First-principles data

According to HSE06 hybrid DFT, Hg7STe6 in I-4m2, no. 119 has a calculated E_LUMO − E_HOMO of 0.000 eV.
At the r2SCAN+D3(BJ) level, substitutional chlorine on the selenium site (ClSe) (site 2 of 3) in ordered In0.25Ga0.75Te0.25Se0.75 in P3m1, no. 156 (1 out of 12) (remark: doubtful: the moment doesn't fit the electron count, so bands are partly filled on this k-mesh) shows a total spin magnetic moment of the cell of 0.556 Bohr magnetons and a maximum local spin moment of 0.056 Bohr magnetons.